Calculated properties

r2SCAN+rVV10 run on NH2 on the rutile TiO2 (110) surface, bare, not dissociated, surface concentration 0.87E14 cm-2 finished: net Bader charge on the adsorbate = 0.06 e, vacuum level shift on adsorption = -0.73 eV, magnitude of the adsorbate's Hirshfeld spin moment = 0.91 μB
r2SCAN ΔSCF on r2SCAN+rVV10 geometries run on uncovered (111) face of iridium, Sn atom (in Cl3Sn; bonded to 3 Cl, and to Ir of the surface) of reacted SnCl4 (split into Cl3Sn (on Ir) and Cl (on Ir)), areal coverage of 0.98 per square nanometer (remark: not checked against measurements; other products may be lower) finished: core-level Sn 3d5/2 binding-energy shift (relative to Sn bonded to 4 Cl in gaseous SnCl4, after adding the adsorbate-free surface's work function) = -4.01 eV, initial-state part of the Sn 3d5/2 shift (relative to Sn bonded to 4 Cl in gaseous SnCl4, after adding the adsorbate-free surface's work function) = -1.24 eV, final-state (screening) part of the Sn 3d5/2 shift (relative to Sn bonded to 4 Cl in gaseous SnCl4, after adding the adsorbate-free surface's work function) = -2.77 eV
GGA-PBEsol run on polar orthorhombic (Pca21) ZrO2 with Al on 3.12% of the cation sites, Sc on 3.12% of the cation sites and compensating vacancies on 1.56% of the O sites, stress-free, one quasi-random Zr30AlScO63 cell (remark: not checked against measurements) finished: mean optical permittivity = 5.43
ωB97M-V//ωB97X-D3(BJ) run on gas-phase ion-pair formation e⁻ + AlMe2Cl → AlMe2⁺ + Cl⁻ + e⁻ (remark: not checked against measurements) finished: thermochemical threshold energy at 0 K = 7.78 eV
LAK on r2SCAN geometries run on amorphous In-Ga-Zn oxide (In:Ga:Zn = 2:1:2), O atom (bonded to 2 In and 2 Zn; 3.43 Å from the defect) at interstitial H (charge -1; as a hydroxyl; nearest metals Zn at 2.5 Å, In at 2.6 Å, Ga at 2.6 Å, Zn at 2.6 Å and Zn at 2.7 Å) (remark: such values missed their lab check; a learned potential made the glass; it may ionize in a larger cell; metals trap two of the electrons, and in HSE06 such forms are almost never as stable as charge +1) finished: quadrupole coupling C_Q of ¹⁷O = 3.24 MHz
HSE06 on r2SCAN geometries run on a-InGaZnO (In:Ga:Zn = 3:2:1), O atom (bonded to 4 In; 3.81 Å from the defect) at an O vacancy holding one H (charge +1; as H on metal; the missing O was bonded to 2 In and 2 Ga; nearest metals Ga at 2.1 Å, In at 2.2 Å, In at 2.2 Å, Ga at 2.4 Å and In at 3.5 Å) (remark: such values missed their lab check; a learned potential made the glass; the sign means little, as η is near 1) finished: quadrupole coupling C_Q of ¹⁷O = -2.03 MHz
r2SCAN on HSE06 geometries run on GaInO4Zn (P2/m), complex formed by a Hf dopant on an In site and an In vacancy, row-wise Ga–Zn order, spin-1/2 centre of charge -1, on the In site with 6 In–O bonds averaging 2.19 Å and the In site with 6 In–O bonds averaging 2.19 Å, symmetry close to C1 finished: net spin on all the Ga atoms = 0.00 electrons, net spin on all the Hf atoms = 0.00 electrons, net spin on all the In atoms = -0.01 electrons, net spin on all the O atoms = 0.99 electrons, net spin on all the Zn atoms = 0.03 electrons
LAK on r2SCAN geometries run on amorphous In-Zn oxide (In:Zn = 1:3), Zn atom (bonded to 5 O; 3.84 Å from the defect) at an O vacancy (charge 0; the missing O was bonded to 1 In and 3 Zn; nearest metals Zn at 1.8 Å, Zn at 1.8 Å, Zn at 1.8 Å, In at 2.2 Å and Zn at 3.1 Å) (remark: such values missed their lab check; a learned potential made the glass; includes a lasting rearrangement of the glass) finished: quadrupole coupling C_Q of ⁶⁷Zn = 20.2 MHz
transition-state theory on rev-vdW-DF2//r2SCAN+rVV10 run on clean (0001) facet of Ru, tetraisopropoxohafnium adsorbed on a full inhibitor layer of aniline (bound by aniline → C6H6N* + ½ H2; 1.9 per nm²), less one molecule per cell,, slab cell with a surface area of 1.57 nm² (remark: not checked against measurements; with estimated vibrations) finished: Arrhenius activation energy of molecular desorption (250 °C) = 2.20 eV, log10 of the rate constant of molecular desorption in s⁻¹ (150 °C) = -4.7, log10 of the rate constant of molecular desorption in s⁻¹ (250 °C) = 0.4, log10 of the rate constant of molecular desorption in s⁻¹ (350 °C) = 3.7
r2SCAN+rVV10 run on amorphous HfO2 with 6.7 OH per nm², after adsorbing 3.3 HCl per nm², 1.20 nm² cell (remark: a rebuilt layer, which a real surface needn't reach; one patch of a glass that a learned potential made) finished: mean Bader charge (added Cl bonded to 1 Hf) = -0.73 e, mean Cl-Hf bond length (added Cl bonded to 1 Hf) = 2.551 Å
transition-state theory on rev-vdW-DF2//r2SCAN+rVV10 run on Si-H/NH-terminated β-Si3N4(0001) (6.0 and 6.0 nm⁻², respectively), RuO4 adsorbed, slab cell with a surface area of 1.50 nm² (remark: not checked against measurements; an electron probably moves on adsorption) finished: Arrhenius activation energy of molecular desorption (250 °C) = 0.36 eV, log10 of the rate constant of molecular desorption in s⁻¹ (150 °C) = 10.8, log10 of the rate constant of molecular desorption in s⁻¹ (250 °C) = 11.7, log10 of the rate constant of molecular desorption in s⁻¹ (350 °C) = 12.2, log10 of the rate constant of molecular desorption in s⁻¹ (450 °C) = 12.6
r2SCAN+rVV10//rev-vdW-DF2 run on adsorbed CH3O layer on Sc/Si-terminated ScSi(010) (lattice constants c < a < b), lateral cell area: 1.16 nm² (remark: not checked against measurements; the surface itself rearranges; the program warned about an electronic state) finished: mean formation energy per adsorbate (7.7 per nm², against CH4(g), H2O(g) and H2(g)) = -0.51 eV, mean formation energy per adsorbate (8.6 per nm², against CH4(g), H2O(g) and H2(g)) = -0.42 eV
detailed balance with unit sticking on r2SCAN+rVV10//rev-vdW-DF2 run on adsorbed Al(CH3CH(CH2)CH3)Cl2 on the Al-terminated (100) facet of RuAl (remark: the same calculation in rev-vdW-DF2 missed its lab check on binding energies) finished: log10 of the desorption rate constant in s⁻¹ (200 °C) = -7.1, log10 of the desorption rate constant in s⁻¹ (300 °C) = -2.6, log10 of the desorption rate constant in s⁻¹ (400 °C) = 0.4
rev-vdW-DF2 run on reaction Ga2Cl4H2(cr) = Ga2Cl4H2(g), molecular solid, space group: C2/c, formula units per primitive cell: 2 (remark: this method missed its lab check on differences between like compounds) finished: change in zero-point energy on sublimation = -2.5 kJ/mol
r²SCAN run on a-InGaZnO (In:Ga:Zn = 3:1:2), In atom (bonded to 5 O and 1 H; to 6 O without the defect; 2.14 Å from the defect) at an O vacancy holding one H (charge +1; as H on metal; the missing O was bonded to 4 In; nearest metals In at 2.1 Å, In at 2.3 Å, In at 2.3 Å, In at 2.5 Å and Ga at 3.5 Å) (remark: not checked against measurements; a learned potential made the glass; without the cell's charged background, about 0.2 eV higher per unit of positive charge; with the core hole its sign may differ) finished: initial-state In 1s binding-energy shift (relative to its element's mean in the defect-free film) = 0.37 eV, initial-state In 1s binding-energy shift (relative to the same atom without the defect) = 0.31 eV
ωB97M-V//PBE0-D3(BJ) run on the gas-phase reaction Ru(acac)2 → Ru(acac) + acac, acac: acetylacetonato (remark: not checked against measurements; a ground state's spin is unsure) finished: bond dissociation enthalpy at 298 K = 429.6 kJ/mol, Gibbs energy of reaction at 298 K and 1 bar = 366 kJ/mol, Gibbs energy of reaction at 500 K and 1 bar = 321 kJ/mol, Gibbs energy of reaction at 700 K and 1 bar = 276 kJ/mol
HSE06 on r2SCAN geometries run on a-InGaZnO (In:Ga:Zn = 4:2:3), O atom (of a hydroxyl; neighbours Zn at 2.02 Å (which has 4 O), In at 2.21 Å (6 O), Zn at 2.26 Å (5 O); H at 0.970 Å; 0.97 Å from the defect) at interstitial H (charge +1; as a hydroxyl; nearest metals Zn at 2.5 Å, Zn at 2.7 Å, Zn at 2.8 Å, In at 2.9 Å and Ga at 3.6 Å) (remark: such values missed their lab check; a learned potential made the glass) finished: quadrupole coupling C_Q of ¹⁷O = -6.63 MHz, field-gradient asymmetry η = 0.51
transition-state theory on CCSD(T)//PBE0-D3(BJ) run on gas-phase reaction Zr(NMe2)3(O2CH) → ZrH(NMe2)3 + CO2 (remark: not checked against measurements; the saddle lies below the separated products) finished: log10 of the high-pressure rate constant in s⁻¹ (200 °C) = -7.5, log10 of the high-pressure rate constant in s⁻¹ (300 °C) = -3.8, log10 of the high-pressure rate constant in s⁻¹ (400 °C) = -1.3
HSE06 on r2SCAN geometries run on a-InGaZnO (In:Ga:Zn = 2:1:3), O atom (bonded to 1 In, 1 Ga and 1 Zn; 3.67 Å from the defect) at an O vacancy (charge 0; the missing O was bonded to 2 In, 1 Ga and 1 Zn; nearest metals Ga at 1.7 Å, In at 2.1 Å, In at 2.4 Å, Zn at 2.7 Å and Zn at 2.9 Å) (remark: such values missed their lab check; a learned potential made the glass; it may ionize in a larger cell) finished: quadrupole coupling C_Q of ¹⁷O = 4.00 MHz
HSE run on CH on S's site in free-standing monolayer 1T-SnS2 (remark: such sites, shapes and spins missed their lab check) finished: net spin moment (charge +2) = 1 μB, net spin moment (charge +1) = 0.0 μB, net spin moment (charge 0) = 1 μB, net spin moment (charge -1) = 0.0 μB
HSE run on diamond cubic Si (Fd-3m), Mn migration by the interstitial mechanism, path: the lowest for long-range travel, charge +1 (remark: the same calculation in r2SCAN missed its lab check) finished: migration volume (positive if pressure raises the barrier) = 5.8 Å³, slope of the migration barrier with tensile biaxial strain in the (001) plane (minimum over orientations) = -51 meV/%, slope of the migration barrier with tensile biaxial strain in the (001) plane (maximum over orientations) = -42 meV/%, slope of the migration barrier with tensile strain under uniaxial stress along [110] (minimum over orientations) = -42 meV/%, slope of the migration barrier with tensile strain under uniaxial stress along [110] (maximum over orientations) = 3 meV/%
LAK on r2SCAN geometries run on a-InGaZnO (In:Ga:Zn = 10:1:1), In atom (bonded to 5 O; 2.56 Å from the defect) at an O vacancy (charge +2; the missing O was bonded to 4 In; nearest metals In at 2.2 Å, In at 2.5 Å, In at 2.6 Å, In at 2.6 Å and In at 3.7 Å) (remark: such values missed their lab check, which had only other elements; a learned potential made the glass) finished: quadrupole coupling C_Q of ¹¹⁵In = -182 MHz
B2GP-PLYP-D3(BJ)//ωB97X-D3(BJ) run on electron-attachment-induced fragmentation of vapor-phase Ta(SiH3)F4 into Ta(SiH3)F3⁻ and neutral F (remark: not checked against measurements) finished: thermochemical threshold energy at 0 K = 4.59 eV
rev-vdW-DF2 run on Al(CH3)* + H* -> Al* + CH4* on RhAl(110) (Al/Rh termination) (remark: this method puts whole depositions too far uphill) finished: reaction energy (each species adsorbed separately) = 0.73 eV